crystal	space group	method	remark	alloy formation enthalpy from the P31m parent compounds Hf₃Zr₃FeSe₂ and Zr₃Ti₃FeSe₂ [meV/atom]
monoclinic Fe₂Ti₅Zr₆HfSe₄	Cm, No. 8	HSEsol	doubtful: it includes the strain energy of another functional's geometry	16.80